Calculated properties

freestanding (110)-oriented rutile TiO$_{2}$ (P42/mnm) film 4 cation layers thick, (2×1) surface cell of 38 Å², 2 HF adsorbed per side; r2SCAN+rVV10 (remark: not checked against measurements); longitudinal surface stress along the 5.90 Å edge of the surface cell (negative if compressive): 0.14 N/m; surface stress perpendicular to the 5.90 Å cell edge (tensile positive): 0.85 N/m; magnitude of the shear component of the surface stress along the 5.90 Å axis: 0.00 N/m